Calculated properties

Compound	Case	Functional	Remark	ZPE-uncorrected reaction energy (electronic energies only) [eV]	Reaction Gibbs energy at 200 °C with all gaseous species at partial pressures of 1 bar [eV]	Reaction Gibbs energy at 300 °C with all gaseous species at partial pressures of 1 bar [eV]	Reaction Gibbs energy at 400 °C with all gaseous species at partial pressures of 1 bar [eV]
reaction 3 Ni(CH2CHCH2)Cp(g) + 1/2 [AlCl3]2(g) + 9/10 H2(g) → Ni3Al(s) + 24/5 CpH(g) + 3 HCl(g)	-	rev-vdW-DF2	this method missed its lab check, putting depositions too far uphill	1.26	-1.20	-1.67	-2.12
reaction Ru(chd)(CO)3(g) + SiCl4(g) + H2(g) → RuSi(s) + C6H6(g) + 3 CO(g) + 4 HCl(g)	chd: 1,3-cyclohexadiene	rev-vdW-DF2	this method missed its lab check, putting depositions too far uphill	4.37	0.53	-0.19	-0.90
the reaction CoH(PF3)4(g) + 1/2 AlCl3(g) → Co(s) + 1/2 AlCl(g) + 4 PF3(g) + HCl(g)	-	rev-vdW-DF2	this method missed its lab check, putting depositions too far uphill	3.79	0.48	-0.15	-0.76
the reaction Rh(EtCp)(cod)(g) + 15 O2(g) → Rh(s) + 15 CO2(g) + 21/2 H2(g)	cod: 1,5-cyclooctadiene	r2SCAN+rVV10//rev-vdW-DF2	this method missed its lab check, putting depositions too far uphill	-56.51	-63.40	-64.52	-65.67
reaction Ni(CH2CHCH2)Cp(g) + SiH3CH3(g) → NiSi(s) + CpH(g) + CH3CHCH2(g) + 1/2 H2(g) + CH3(g)	-	r2SCAN+rVV10//rev-vdW-DF2	this method missed its lab check, putting depositions too far uphill	-0.04	-1.07	-1.29	-1.50
reaction Ir(EtCp)(cod)(g) + 15 NH3(g) → Ir(s) + 15 HCN(g) + 51/2 H2(g)	cod: 1,5-cyclooctadiene	r2SCAN+rVV10//rev-vdW-DF2	this method missed its lab check, putting depositions too far uphill	36.51	14.64	11.31	7.92
reaction Ir(MeCp)(cod)(g) → Ir(s) + 37/4 C(s) + 19/4 CH4(g)	cod: 1,5-cyclooctadiene	rev-vdW-DF2	this method missed its lab check, putting depositions too far uphill	-5.68	-8.34	-8.84	-9.31
the reaction 3 MoO2F2(g) + 2 CH3CH2I(g) → Mo(s) + 2 MoOF3(g) + 4 CO(g) + 5 H2(g) + 2 I(g)	-	rev-vdW-DF2	this method missed its lab check, putting depositions too far uphill	12.22	5.98	4.91	3.84
reaction TaBr5(g) + 2 SiCl4(g) + 13/2 H2(g) → TaSi2(s) + 5 HBr(g) + 8 HCl(g)	-	optB88-vdW//rev-vdW-DF2	this method missed its lab check, putting depositions too far uphill	9.41	6.68	6.12	5.57
the reaction Ti(N(CH3)2)3Cp(g) + Al(CH3)3(g) → TiAl(s) + 15/4 C2H4(g) + 3 HCN(g) + 7/2 CH4(g)	-	r2SCAN+rVV10//rev-vdW-DF2	this method missed its lab check, putting depositions too far uphill	6.81	0.55	-0.63	-1.79
reaction Ru(CH2CHCHCH2)(PhEt)(g) + 8 CH3OH(g) → Ru(s) + 8 CO(g) + 12 CH4(g)	PhEt: ethylbenzene	rev-vdW-DF2	this method missed its lab check, putting depositions too far uphill	-0.46	-8.97	-10.49	-11.99
conversion of W(CH$_{3}$)$_{6}$(g) + Si$_{2}$H$_{6}$(g) into WSi$_{2}$(s) + 3 H$_{2}$(g) + 6 CH$_{3}$(g)	-	rev-vdW-DF2	this method missed its lab check, putting depositions too far uphill	6.06	0.79	-0.16	-1.11
the reaction Al(N(CH3)2)3(g) + Rh(CH2CHCH2)(CO)2(g) → RhAl(s) + CH3CHCH2(g) + HN(CH3)2(g) + 2 CH3NCH2(g) + 2 CO(g)	-	optB88-vdW//rev-vdW-DF2	this method missed its lab check, putting depositions too far uphill	1.82	-1.37	-1.97	-2.57
reaction MoOCl4(g) + 5/3 Si3H8(g) → MoSi2(s) + 2 SiCl2(g) + SiO(g) + 20/3 H2(g)	-	optB88-vdW//rev-vdW-DF2	this method missed its lab check, putting depositions too far uphill	0.18	-4.05	-4.84	-5.63
the reaction NiCp2(g) + 4 SiH2I2(g) → NiSi2(s) + 2 CpH(g) + 2 SiI4(g) + 3 H2(g)	-	RPBE//rev-vdW-DF2	this method missed its lab check, putting depositions too far uphill	-1.65	-2.34	-2.49	-2.64
the reaction 3 Mo(N(CH3)2)4(g) + SiH3CH3(g) → Mo3Si(s) + 12 CH3NCH2(g) + 7 H2(g) + CH4(g)	-	RPBE//rev-vdW-DF2	this method missed its lab check, putting depositions too far uphill	5.46	-7.49	-9.77	-12.06